First-principles data

Within PBEsol, Co2Pt4AuCu [P4mm] (+3% biaxial strain in the (110) plane) is found to have a magnetic moment of 0.62 μB per atom.
Within MGGAC, ScCr2AlO6 [R3] (+0.8% uniaxial strain along [0001]) is found to have a magnetic moment of 0.60 μB per atom.